First-principles data

Compound; Space group; Case; Functional; Remark; Result
H interstitial defect in amorphous InGaZnO4, cooling rate = 270 K/ps; -; sample #4, 168 atoms; DD-PBE0 + transition-state theory with r²SCAN prefactors; "a learned potential made the glass; the activation energy is too high, to judge by measurements; the highest saddle's energy is only estimated"; "log₁₀(D / cm² s⁻¹) at 100 °C for E_F = E_CBM, including trapping at q = -1 -23.4; log₁₀(D / cm² s⁻¹) at 200 °C for E_F = E_CBM, including trapping at q = -1 -18.6; log₁₀(D / cm² s⁻¹) at 300 °C for E_F = E_CBM, including trapping at q = -1 -15.6; log₁₀(D / cm² s⁻¹) at 400 °C for E_F = E_CBM, including trapping at q = -1 -13.4"
Mo(C6H6)2 on the (100)-(2×1) face of diamond with one H per dimer atom; -; molecular adsorbate, areal density 0.99 nm⁻²; r²SCAN+rVV10; not checked against measurements; adsorption energy (negative if bound) -0.51 eV
gaseous TaF3(OH); -; name: trifluoro(hydroxo)tantalum; ωB97M-V//ωB97X-D3(BJ); not checked against measurements; "IE_v 8.50 eV; adiabatic IP 7.00 eV; vertical electron affinity (VEA) 0.78 eV; adiabatic electron affinity (AEA) 1.56 eV; first VDE of the corresponding monoanion 2.25 eV"
gas-phase ligand exchange MoCp2Cl2 + AlH3 → MoHCp2Cl + AlH2Cl; -; -; r²SCAN-D4//ωB97X-D3(BJ); not checked against measurements; ΔH_rxn at 298 K -120.6 kJ mol⁻¹
gas-phase ion-pair formation e⁻ + InMe3(NHMe2) → InMe3⁻ + HNMe2⁺ + e⁻; -; -; r²SCAN-D4//ωB97X-D3(BJ); not checked against measurements; thermochemical threshold E_th(0 K) 8.40 eV
isolated neutral Sc–Tl diatomic system; -; lowest unrestricted SCF solution located; scalar-relativistic r²SCAN; spin-contaminated, so the true ground state's may differ; "net number of unpaired electrons at 2.2 Å 2; net number of unpaired electrons at 2.4 Å 2; net number of unpaired electrons at 2.6 Å 2"
amorphous oxide of In and Zn in the atomic ratio 1:5; -; "Zn atom (with a share of the trapped electrons; neighbours O at 1.91, 1.98 and 2.00 Å; nearest metal Zn at 2.46 Å; 4.1 Å from the defect) at interstitial H (charge -1; as a hydroxyl; nearest metals Zn at 2.4 Å, Zn at 2.5 Å, Zn at 2.5 Å, Zn at 2.5 Å and Zn at 2.6 Å)"; DFT (r2SCAN); "not checked against measurements; a learned potential made the glass; it may ionize in a larger cell; metals trap two of the electrons, and in HSE06 such forms are almost never as stable as charge +1; without the cell's charged background, about 0.2 eV higher per unit of positive charge; with the core hole its sign may differ"; "Zn 1s XPS binding energy shift (initial-state approximation) referenced to the mean of all Zn sites in the defect-free film 0.62 eV; defect-induced initial-state shift in the Zn 1s binding energy of the same atom 0.57 eV"
gaseous MoH2; -; name: molybdenum dihydride; binary-encounter-Bethe (BEB) theory on Hartree-Fock orbitals with an ωB97M-V threshold; "not checked against measurements; Hartree-Fock's electronic state may differ from DFT's"; "electron collisional ionisation rate coefficient in a Maxwellian plasma with kT_e = 2 eV 4.2e-16 m³/s; electron collisional ionisation rate coefficient in a Maxwellian plasma with kT_e = 3 eV 2.8e-15 m³/s; electron collisional ionisation rate coefficient in a Maxwellian plasma with kT_e = 5 eV 1.5e-14 m³/s; electron collisional ionisation rate coefficient in a Maxwellian plasma with kT_e = 10 eV 6.1e-14 m³/s"
amorphous In-Ga-Zn oxide (In:Ga:Zn = 1:1:2); -; O atom (bonded to 1 Ga and 2 Zn at 1.83 to 1.98 Å), defect-free, quenched sample 2; r²SCAN with semicore states; "such values missed their lab check; a learned potential made the glass"; ¹⁷O quadrupolar coupling constant C_Q 4.18 MHz
α-cristobalite SiO2(101) with 4.9 single silanols per nm²; -; "N atom (in C9H17HfN2; bonded to 2 C and Hf; accepting an H bond from O; one of 2 alike) of the adsorbed product of the step O-H* + HfCp(NMe2)3 → O-Hf(C5H5)(NMe2)2* + HNMe2, coverage 0.61 per nm²"; HSE06 ΔSCF on r²SCAN+rVV10 geometries; "not checked against measurements; the product may have lower forms"; BE(N 1s) − BE(N 1s of N bound to 2 C and one Hf in gas-phase HfCp(NMe2)3) 0.60 eV
pseudomorphic Cu on bare cubic TaN(100); -; -; RPBE; "the same calculation in r2SCAN+rVV10 missed its lab check on wetting; depends on the slab's thickness, as the crystal is unstable; includes a change of the substrate itself; a soft, vacancy-free slab, unlike the real crystal; the slab's layers can slide, which moves energies by 0.2 eV"; "formation energy per atom of monolayer 1 relative to the unstrained bulk metal (negative = wetting) 0.66 eV; areal energy cost of depositing the first monolayer from the bulk metal (negative if favorable) 1.09 J/m²; first-layer binding energy per atom with respect to isolated gas-phase atoms (positive if bound) 2.38 eV"
isolated neutral Br–Re diatomic system; -; lowest unrestricted SCF solution located; scalar-relativistic MP2; unlike r2SCAN's; net number of unpaired electrons at 1.5 Å 0.00
Si(100)-(2×1), with one H on each dimer atom, after replacing 0.8 H per nm² by Br; -; reaction H(surface) + HBr(g) → Br(surface) + H2(g), 1.18 nm² cell; r²SCAN+rVV10; this method missed its lab check on metals; mean differential reaction energy over the range from zero to this coverage -0.92 eV
Cu2O(100) with bridging OH at an areal density of 5.6/nm², standing in for copper's native oxide; -; reaction O-H* + HfCp2Cl2 → O-Hf(C5H5)Cl2* + CpH (HfCp2Cl2 = dichlorobis(cyclopentadienyl)hafnium), 1.43 nm² of surface per supercell; r²SCAN+rVV10; -; "d_TS(H–C) of the bond formed in the reaction 1.35 Å; d_TS(Hf–O) of the bond formed in the reaction 2.04 Å; O–H separation at the saddle point for the bond that breaks 1.43 Å; lower limit on the imaginary-mode wavenumber at the TS 1207 cm^-1"
gaseous ZnEtI; -; name: ethyliodozinc; binary-encounter-Bethe (BEB) theory on Hartree-Fock orbitals with an ωB97M-V threshold; not checked against measurements; "total electron-impact ionization cross section at 70 eV 13.6 Å²; total electron-impact ionization cross section at 100 eV 12.9 Å²; total electron-impact ionization cross section at 200 eV 10.1 Å²; total electron-impact ionization cross section at 500 eV 6.04 Å²; total electron-impact ionization cross section at 1000 eV 3.74 Å²"
bare AlN(10-10); -; band of the Mo-N stretch of N bonded to two Al and Mo (one mode per cell) at the reacting site after the step MoO2Cl2 → MoO2Cl* + Cl*, computational cell 0.9 nm² in area; DFT (PBEsol); the product may have lower forms; harmonic vibrational frequency 893 cm^-1
monoclinic gallium sesquioxide; -; interstitial O (O_i), charge 0, on the O site with 3 Ga at 1.84 to 1.94 Å, atom: O with 3 Ga at 1.84 to 1.92 Å, 2.5 Å from the defect; DFT (r2SCAN); -; "O Bader charge q (ground state) -1.28 e; O Bader charge variation ΔQ with respect to the perfect lattice 0.02 e"
Ge-site P-doped Si3Ge (P-4m2, P/(P+Ge) = 1.56%, N_P = 1.9×10²⁰ cm⁻³); -; ordered alloy phase, periodic dopants in the neutral charge state, undoped r2SCAN lattice vectors, spin-orbit effects omitted; DFT (r2SCAN); not checked against measurements; electron–dopant coupling strength (RMS matrix element × cell volume, Δk = 0.40 Å⁻¹, 0.20 eV from the CB edge) 38 eV Å³
gas-phase dissociation Hf(NEtMe)2⁻ → Hf(NEtMe) + NEtMe⁻; -; -; ωB97M-V//ωB97X-D3(BJ); "not checked against measurements; more diffuse functions might bind the anion more"; D(0 K) 3.22 eV
aqueous GeH3-SnH3 + OH⁻ reaction (Ge–Sn cleavage, GeSn cluster model); -; microsolvated by 3 additional H2O, c(etchant) = 1 mol/L, direct path without an adduct; ωB97M-V/SMD//B3LYP-D4; this method missed its lab check; "activation free energy at 25 °C (largest rise from the reactants or any earlier minimum) 106.2 kJ mol⁻¹; log10 k (Eyring, per bond, k in s⁻¹, 25 °C, 1 M etchant) -5.8; log10 of the dilute-limit bimolecular TST rate constant per bond in M⁻¹ s⁻¹ at 25 °C -5.8"
CHCHCCC* dissociation into CHCHC* and C2* on the Ni/Si-terminated NiSi(111) surface; -; -; harmonic transition-state theory on RPBE//rev-vdW-DF2; the surface itself rearranges; "log10(k_1/s⁻¹), forward step, T = 200 °C -4.5; log10(k_1/s⁻¹), forward step, T = 300 °C -1.3; log10(k_1/s⁻¹), forward step, T = 400 °C 0.9; log10 k_b (s⁻¹ per site, unit coverages) at 300 °C -1.7"
rhombohedral LiNbO3 (lithium metaniobate); R3c; structure type LiNbO3, tensile axis ∥ [2-1-10], other σ_ij = 0; DFT (PBEsol); the same calculation in r2SCAN missed its lab check; ideal tensile strength (first maximum of the true stress) 9.97 GPa
free-standing (100) slab of polar orthorhombic (Pca21) Hf0.5Zr0.5O2 with 7 cation layers; -; clean slab, c as the polar axis, Hf layers alternating with Zr layers; one-shot HSE06 on r²SCAN+rVV10 orbitals and geometries; not checked against measurements; "surface energy (mean of both faces) 1.45 J/m²; energy above the bulk monoclinic (P21/c) polymorph 396.8 meV per cation; E_rel of the parent crystal (reference: bulk monoclinic P21/c) 66.1 meV per cation"
cyclo[CCHCHCHCHCH] adsorbed on Si-terminated tetragonal MoSi2(112) precovered with 16.9 Si per nm²; -; slab area 1.24 × 10⁻¹⁴ cm² per cell; r²SCAN+rVV10//rev-vdW-DF2; "the same calculation in rev-vdW-DF2 missed its lab check on clean surfaces; the surface itself rearranges; the layer rearranges into a lower form than its reference; the layer has a lower arrangement that the search missed"; "formation energy referenced to gas-phase CH4 and H2 6.30 eV; ΔΔE_ads vs. clean surface (positive = weaker binding) -0.23 eV"
a-In–Ga–Zn–O with cation ratio In:Ga:Zn = 4:1:1; -; "O atom (bonded to 3 In and 1 Ga; 2.45 Å from the defect) at interstitial H (charge +1; as a hydroxyl; nearest metals In at 2.6 Å, Zn at 2.6 Å, In at 2.7 Å, In at 2.8 Å and Ga at 3.2 Å)"; DFT (r2SCAN); "not checked against measurements; a learned potential made the glass; without the cell's charged background, about 0.2 eV higher per unit of positive charge; with the core hole its sign may differ"; "O 1s XPS binding energy shift (initial-state approximation) referenced to the mean of all O sites in the defect-free film 0.61 eV; defect-induced initial-state shift in the O 1s binding energy of the same atom 0.01 eV"
an extra Na atom in amorphous Al2O3; -; charge +1, Fermi level at mid-gap, mean over cells' lowest sites; HSE06 on r²SCAN geometries; "not checked against measurements; a learned potential made the glass"; solution energy relative to a free Na atom -2.72 eV
gaseous In(SiCl3)Cl2; -; name: dichloro(trichlorosilyl)indium; r²SCAN-D4//ωB97X-D3(BJ); not checked against measurements; "IE_v 9.87 eV; adiabatic IP 9.32 eV; vertical electron affinity (VEA) 1.18 eV; adiabatic electron affinity (AEA) 2.49 eV; first VDE of the corresponding monoanion 3.39 eV"
reaction GeCl2(NH3)(g) + e⁻ → GeCl2⁻(g) + NH3(g); -; -; ωB97M-V//ωB97X-D3(BJ); not checked against measurements; thermochemical threshold E_th(0 K) -0.58 eV
gaseous MnI(CO); -; name: carbonyliodomanganese; CCSD(T)//ωB97X-D3(BJ); "not checked against measurements; spin-contaminated; probably a little low, as the bonds to iodine come out too short"; first VDE of the corresponding monoanion 1.60 eV
free-standing (101) slab of tetragonal (P42/nmc) ZrO2 with 5 cation layers; -; reference cell for hkl: 3.6 × 3.6 × 5.2 Å, adsorbate loading per face: 3 H2O per 45 Å²; one-shot HSE06 on r²SCAN+rVV10 orbitals and geometries; "this method missed its lab check; sensitive to the arrangement of H; the k-mesh can miss a band edge"; bulk-referenced ionization potential (average of the two surfaces) 7.21 eV
amorphous oxide of In and Ga in the atomic ratio 1:2; -; "O atom (bonded to 2 In and 1 Ga; 2.62 Å from the defect) at interstitial H (charge -1; as H on metal; nearest metals In at 1.8 Å, In at 2.0 Å, Ga at 2.8 Å, In at 3.0 Å and In at 3.6 Å)"; HSE06 on r²SCAN geometries; "such values missed their lab check; a learned potential made the glass; usually not the lowest form at this charge; includes a lasting rearrangement of the glass"; ¹⁷O quadrupolar coupling constant C_Q 4.74 MHz
the reaction Mo((CH3)3CN)2(N(CH3)2)2* + O* → Mo(CH3C(CH2)(CH3)N)((CH3)3CN)(N(CH3)2)2* + OH* on Mo(110); -; -; harmonic transition-state theory on optB88-vdW//rev-vdW-DF2; the same calculation in rev-vdW-DF2 missed its lab check on barriers; "lg(k_f/s⁻¹) at 200 °C, site-normalised, unit coverages -3.1; lg(k_f/s⁻¹) at 300 °C, site-normalised, unit coverages -0.3; lg(k_f/s⁻¹) at 400 °C, site-normalised, unit coverages 1.6; log10 k_b (s⁻¹ per site, unit coverages) at 300 °C 6.8"